- SrPt<sub>3</sub>Ge in No. 107: r²SCAN (remark: metallic, and in good metals electrons carry most of the heat) bulk-to-shear modulus ratio 2.91, P-wave velocity V<sub>P</sub> 3.91 km s⁻¹, transverse elastic wave velocity v<sub>t</sub> 1.90 km s⁻¹, mean sound speed 2.13 km s⁻¹, θ<sub>D</sub> 237 K, minimum lattice thermal conductivity κ<sub>min</sub> 0.60 W/m-K